ReMoC [P63mc] by r²SCAN => cell volume per atom 11.9 Å³/atom
Y4O5 [P2], spin polarisation off by r²SCAN => cell volume per atom 16.8 Å³/atom